DFT results

wurtz-stannite CdCu2SiS4 by r²SCAN → energy of formation -0.64 eV per atom
bowieite (Rh2S3) by r2SCAN-L → energy of formation -0.59 eV per atom [experiment: formation enthalpy = -0.54406 eV/atom (298 K)]